Computed values

Compound; Space group; Method; Result
Nb2MoRh; P4/mmm; DFT-r2SCAN; "shortest Nb–Mo bond length 2.75 Å; shortest Nb–Rh bond length 2.79 Å"
La3Fe2Cu2Si4; Immm; DFT-r2SCAN; "shortest Cu–Si bond length 2.37 Å; shortest Fe–Si bond length 2.43 Å; shortest La–Fe bond length 3.15 Å; shortest La–Cu bond length 3.16 Å"
NbCoNiRu; Pmmm; DFT-r2SCAN; "shortest Co–Ru bond length 2.63 Å; shortest Nb–Ni bond length 2.63 Å"
Sc5Pd6Al; Immm; DFT-r2SCAN; "shortest Pd–Al bond length 2.75 Å; shortest Sc–Pd bond length 2.77 Å"
TaSiSb; P4/nmm; DFT-r2SCAN; "Si–Si nearest-neighbor distance 2.59 Å; shortest Ta–Si bond length 2.67 Å; shortest Ta–Sb bond length 2.84 Å"
Cs2GaNpCl6; Fm-3m; r²SCAN+rVV10; "shortest Np–Cl bond length 2.71 Å; shortest Ga–Cl bond length 2.85 Å; shortest Cs–Cl bond length 3.93 Å"
HfZr2C2; Immm; DFT-r2SCAN; "shortest Zr–C bond length 2.27 Å; shortest Hf–C bond length 2.33 Å"
Au2ZnAl; Cm; DFT-r2SCAN; "shortest Au–Zn bond length 2.60 Å; shortest Au–Al bond length 2.63 Å"